According to r²SCAN+rVV10, a β-Ga$_2$O$_3$ film (C2/m phase, (100) orientation, free-standing, 6 cation layers) (indexed on a 12.2 × 3.0 × 5.8 Å cell, 2×1 cell, bare, doped with 1 Si for Ga and 1 N for O per 35 Å² cell, dopants in the second cation layer) (remark: not checked against measurements) has a minimum separation d$_{min}$ between silicon and nitrogen atoms of 1.72 Å and an average change in bond vectors far from the dopants of 0.01 Å.